According to HSE06, the GaCoZr2 (110) surface in No. 11 (9.1 Å slab) has a density of states within about 0.2 eV of the Fermi energy of 0.607 states/eV per atom.
At the HSEsol level, a neutral Y vacancy defect (v_Y) in Bi2AuY in No. 12 (32-atom host supercell) shows a density of states within about 0.4 eV of the Fermi energy of 0.397 states/eV per atom.